Calculated properties

With r²SCAN+rVV10, we obtain for single Zr atom on freestanding 1H-WS$_2$ monolayer with two adjacent S column vacancies (four S atoms missing) (saddle-point geometry for through-sheet diffusion) a deformation energy of the sheet of 3.17 eV.